DFT results

the reaction CH3C* → CH2C* + H* on Mo(111); harmonic transition-state theory on optB88-vdW//rev-vdW-DF2 (remark: the same calculation in rev-vdW-DF2 missed its lab check on barriers); log10 of the forward rate constant in s⁻¹ (200 °C): 9.9; log10 of the forward rate constant in s⁻¹ (300 °C): 10.4; log10 of the forward rate constant in s⁻¹ (400 °C): 10.7; log10 of the backward rate constant in s⁻¹ (300 °C, per site at unit coverages): 6.8
reaction CHCHCHCHCHC* + O* → CCHCHCHCHC* + OH* on the Rh(111) surface; harmonic transition-state theory on optB88-vdW//rev-vdW-DF2 (remark: the same calculation in rev-vdW-DF2 missed its lab check on barriers); log10 of the forward rate constant in s⁻¹ (200 °C, per site at unit coverages): -0.2; log10 of the forward rate constant in s⁻¹ (300 °C, per site at unit coverages): 2.2; log10 of the forward rate constant in s⁻¹ (400 °C, per site at unit coverages): 3.9; log10 of the backward rate constant in s⁻¹ (300 °C, per site at unit coverages): 2.6
Co(CH3NC(CH3)NCH2)* → Co* + CH3NC(CH3)NCH2* on Co(0001); harmonic transition-state theory on rev-vdW-DF2 (remark: this method missed its lab check on barriers); log10 of the forward rate constant in s⁻¹ (200 °C): 6.5; log10 of the forward rate constant in s⁻¹ (300 °C): 7.5; log10 of the forward rate constant in s⁻¹ (400 °C): 8.2; log10 of the backward rate constant in s⁻¹ (300 °C, per site at unit coverages): 10.1
cyclo[C(C(CH2)2)CCHC(CH3)CHCH]* → cyclo[C(C(CH)(CH2))CCHC(CH3)CHCH]* + H* on Ru(10-15); harmonic transition-state theory on RPBE//rev-vdW-DF2; log10 of the forward rate constant in s⁻¹ (200 °C): 9.4; log10 of the forward rate constant in s⁻¹ (300 °C): 10.1; log10 of the forward rate constant in s⁻¹ (400 °C): 10.6; log10 of the backward rate constant in s⁻¹ (300 °C, per site at unit coverages): 5.6
the reaction Si(CH3)2(CHCH2)* → Si(CH3)(CHCH2)* + CH3* on Cu(111); harmonic transition-state theory on RPBE//rev-vdW-DF2; log10 of the forward rate constant in s⁻¹ (200 °C): -2.4; log10 of the forward rate constant in s⁻¹ (300 °C): 0.4; log10 of the forward rate constant in s⁻¹ (400 °C): 2.3; log10 of the backward rate constant in s⁻¹ (300 °C, per site at unit coverages): 9.0
the reaction NH3* + F* → NH2* + HF* on Al-terminated θ-CuAl2(001); harmonic transition-state theory on optB88-vdW//rev-vdW-DF2 (remark: the same calculation in rev-vdW-DF2 missed its lab check on barriers); log10 of the forward rate constant in s⁻¹ (200 °C, per site at unit coverages): -5.4; log10 of the forward rate constant in s⁻¹ (300 °C, per site at unit coverages): -2.4; log10 of the forward rate constant in s⁻¹ (400 °C, per site at unit coverages): -0.2; log10 of the backward rate constant in s⁻¹ (300 °C, per site at unit coverages): 8.3
MoO2Cl2(ads) → MoO2Cl(ads) + Cl(ads) on Si-terminated tetragonal MoSi2(112); harmonic transition-state theory on RPBE//rev-vdW-DF2; log10 of the forward rate constant in s⁻¹ (200 °C): 10.8; log10 of the forward rate constant in s⁻¹ (300 °C): 11.1; log10 of the forward rate constant in s⁻¹ (400 °C): 11.4; log10 of the reaction probability per collision from the gas (300 °C): 0.0
CH3C(O)O(ads) → CH3CO(ads) + O(ads) on the Ir(211) surface; harmonic transition-state theory on rev-vdW-DF2 (remark: this method missed its lab check on barriers); log10 of the forward rate constant in s⁻¹ (200 °C): -1.2; log10 of the forward rate constant in s⁻¹ (300 °C): 1.1; log10 of the forward rate constant in s⁻¹ (400 °C): 2.7; log10 of the backward rate constant in s⁻¹ (300 °C, per site at unit coverages): 0.1
reaction RuCp2* → Ru(cyclo[CCHCHCHCH])(Cp)* + H* on Al-terminated RuAl(100); harmonic transition-state theory on optB88-vdW//rev-vdW-DF2 (remark: the same calculation in rev-vdW-DF2 missed its lab check on barriers; the barrier may be too low, as DFT didn't follow the whole path); log10 of the forward rate constant in s⁻¹ (200 °C): 3.2; log10 of the forward rate constant in s⁻¹ (300 °C): 4.8; log10 of the forward rate constant in s⁻¹ (400 °C): 5.9; log10 of the backward rate constant in s⁻¹ (300 °C, per site at unit coverages): -10.4; log10 of the reaction probability per collision from the gas (300 °C): -5.9
the reaction Al(Me-amd)Cl* → Al(Me-amd)* + Cl* on Al/Ir-terminated IrAl(110), Me-amd: N,N'-dimethylacetamidinate; harmonic transition-state theory on optB88-vdW//rev-vdW-DF2 (remark: the same calculation in rev-vdW-DF2 missed its lab check on barriers); log10 of the forward rate constant in s⁻¹ (200 °C): 9.8; log10 of the forward rate constant in s⁻¹ (300 °C): 10.8; log10 of the forward rate constant in s⁻¹ (400 °C): 11.5; log10 of the backward rate constant in s⁻¹ (300 °C, per site at unit coverages): 10.1
dissociation of adsorbed SiHCl3 into SiHCl2* and Cl* on Si-terminated C54 TiSi2(111); harmonic transition-state theory on optB88-vdW//rev-vdW-DF2 (remark: the same calculation in rev-vdW-DF2 missed its lab check on barriers; an adsorbed state has a lower form, perhaps behind a barrier; a pose with a barely broken bond is lower; a lower path, on which other bonds change too, may exist); log10 of the forward rate constant in s⁻¹ (200 °C): 4.8; log10 of the forward rate constant in s⁻¹ (300 °C): 6.1; log10 of the forward rate constant in s⁻¹ (400 °C): 6.9
reaction W((CH3)3CN)(N(CH3)2)* → W((CH3)3CN)* + N(CH3)2* on W(110); harmonic transition-state theory on r2SCAN+rVV10//rev-vdW-DF2 (remark: the same calculation in rev-vdW-DF2 missed its lab check on barriers); log10 of the forward rate constant in s⁻¹ (200 °C): -0.4; log10 of the forward rate constant in s⁻¹ (300 °C): 2.0; log10 of the forward rate constant in s⁻¹ (400 °C): 3.6
SiHBr2* → SiBr2* + H* on Si-terminated TiSi(210) (b < c < a); harmonic transition-state theory on optB88-vdW//rev-vdW-DF2 (remark: the same calculation in rev-vdW-DF2 missed its lab check on barriers); log10 of the forward rate constant in s⁻¹ (200 °C): 6.5; log10 of the forward rate constant in s⁻¹ (300 °C): 7.7; log10 of the forward rate constant in s⁻¹ (400 °C): 8.5; log10 of the backward rate constant in s⁻¹ (300 °C, per site at unit coverages): 8.5
I dissociation step SiIOC(CH3)(CHC(CH3)(O))(ad) → SiOC(CH3)(CHC(CH3)(O))(ad) + I(ad) on the Si-terminated RhSi(011) slab (MnP-type bulk cell with b < a < c); harmonic transition-state theory on optB88-vdW//rev-vdW-DF2 (remark: the same calculation in rev-vdW-DF2 missed its lab check on barriers); log10 of the forward rate constant in s⁻¹ (200 °C): 4.4; log10 of the forward rate constant in s⁻¹ (300 °C): 5.8; log10 of the forward rate constant in s⁻¹ (400 °C): 6.9; log10 of the backward rate constant in s⁻¹ (300 °C, per site at unit coverages): 9.7
fragmentation of adsorbed CH2C(CH2)NCHC into CH2C(CH2)N and CHC adspecies on Si-terminated NiSi2(111); harmonic transition-state theory on rev-vdW-DF2 (remark: this method missed its lab check on barriers); log10 of the forward rate constant in s⁻¹ (200 °C): -0.8; log10 of the forward rate constant in s⁻¹ (300 °C): 1.8; log10 of the forward rate constant in s⁻¹ (400 °C): 3.7; log10 of the backward rate constant in s⁻¹ (300 °C, per site at unit coverages): 4.9
the reaction CH3NCH* → CH2NCH* + H* on N-terminated ε-TaN(10-11); harmonic transition-state theory on RPBE//rev-vdW-DF2; log10 of the forward rate constant in s⁻¹ (200 °C): -0.8; log10 of the forward rate constant in s⁻¹ (300 °C): 1.5; log10 of the forward rate constant in s⁻¹ (400 °C): 3.1; log10 of the backward rate constant in s⁻¹ (300 °C, per site at unit coverages): -1.6
the reaction Ir(CH2CHCH2)3* → Ir(CH2CHCH2)2* + CH2CHCH2* on Si-terminated IrSi(011) (axes b < a < c); harmonic transition-state theory on RPBE//rev-vdW-DF2 (remark: the barrier may be far too high, as the path may not begin at the reactant's lowest pose; DFT didn't follow the whole path); log10 of the forward rate constant in s⁻¹ (200 °C): 1.8; log10 of the forward rate constant in s⁻¹ (300 °C): 3.7; log10 of the forward rate constant in s⁻¹ (400 °C): 5.1; log10 of the backward rate constant in s⁻¹ (300 °C, per site at unit coverages): -7.5; log10 of the reaction probability per collision from the gas (300 °C): -9.9
WBr* + H* → W* + HBr* step on the Si-terminated (112) facet of tetragonal WSi2; harmonic transition-state theory on rev-vdW-DF2 (remark: this method missed its lab check on barriers; no saddle was found on the path); log10 of the forward rate constant in s⁻¹ (200 °C, per site at unit coverages): -16.3; log10 of the forward rate constant in s⁻¹ (300 °C, per site at unit coverages): -10.9; log10 of the forward rate constant in s⁻¹ (400 °C, per site at unit coverages): -7.1
the reaction Ta(CH3)3Cl2* + SiI3* → Ta(CH3)3Cl* + SiClI3* on Si-terminated TaSi2(10-12); harmonic transition-state theory on rev-vdW-DF2 (remark: this method missed its lab check on barriers); log10 of the forward rate constant in s⁻¹ (200 °C, per site at unit coverages): -7.9; log10 of the forward rate constant in s⁻¹ (300 °C, per site at unit coverages): -4.2; log10 of the forward rate constant in s⁻¹ (400 °C, per site at unit coverages): -1.6; log10 of the backward rate constant in s⁻¹ (300 °C, per site at unit coverages): 4.6
the reaction cyclo[CH(SiCl2)CHCHCHCH]* → cyclo[CH(SiCl)CHCHCHCH]* + Cl* on Co/Si-terminated CoSi2(110); harmonic transition-state theory on RPBE//rev-vdW-DF2; log10 of the forward rate constant in s⁻¹ (200 °C): 10.4; log10 of the forward rate constant in s⁻¹ (300 °C): 11.0; log10 of the forward rate constant in s⁻¹ (400 °C): 11.3; log10 of the backward rate constant in s⁻¹ (300 °C, per site at unit coverages): 13.1
the reaction AlH3(N(CH3)3)* → AlH3* + N(CH3)3* on Al/Ni-terminated NiAl(110) precovered with 3.2 CH2CHCH2 per nm², 0.94 nm² cell; harmonic transition-state theory on RPBE//rev-vdW-DF2 (remark: only an estimate, as no saddle converged; may be too fast, as any rise to the separated fragments isn't counted); log10 of the forward rate constant in s⁻¹ (200 °C): 13.0; log10 of the forward rate constant in s⁻¹ (300 °C): 13.1; log10 of the forward rate constant in s⁻¹ (400 °C): 13.1; log10 of the reaction probability per collision from the gas (300 °C, if the layer doesn't block it): -4.7